r²SCAN run on Ni₅O₈ (space group R-3m), (0001) face, slab: large finished: energy of adsorption of COOH (r²SCAN meta-GGA) = -3.01 eV, energy of adsorption of HCOO (r²SCAN meta-GGA) = -2.40 eV, COOH adsorption energy minus HCOO adsorption energy with the r2SCAN meta-GGA functional = -0.607 eV